CaSb2F8 [C2/m], (001) surface by r2SCAN+rVV10 -> ionization energy 6.98 eV
(100)-oriented Mn5O8 surface [C2/m] by r2SCAN -> ionization energy 4.36 eV
(010)-oriented Al2ZnGeN4 surface [Pmn21] by r2SCAN -> ionization energy 5.47 eV
(130)-oriented Hf3LaN5 surface [Cmcm] by r2SCAN -> ionization energy 3.44 eV
Y2CS [R-3m], (10-14) surface by r2SCAN+rVV10 -> ionization energy 3.71 eV
(010)-oriented InMgCuTe3 surface [Cm] by r2SCAN+rVV10 -> ionization energy 5.07 eV
(0001)-oriented ZrP2O6F2 surface [P-3m1] by r2SCAN+D4 -> ionization energy 8.31 eV
(110)-oriented Y2CaGe4O12 surface [P4/nbm] by r2SCAN -> ionization energy 6.25 eV
(001)-oriented InSbSe surface [Pnma] by r2SCAN+rVV10 -> ionization energy 5.33 eV
dreyerite (BVO), (100) surface by r2SCAN -> ionization energy 7.67 eV
(011)-oriented Cs2GeO2 surface [P-1] by r2SCAN+rVV10 -> ionization energy 2.34 eV
(100)-oriented Ta8CuAg3F48 surface [P-1] by r2SCAN+D4 -> ionization energy 8.58 eV